MoScSr4O8 [P2/m], (001) facet, 2 O termination above 2 Sr, from the bulk band edges
functional: HSE06
electron affinity: 1.9 eV

Sr-åkermanite (MgSr2Si2O7), (100) facet, O termination above Sr, from the bulk band edges
functional: r2SCAN
electron affinity: 2.1 eV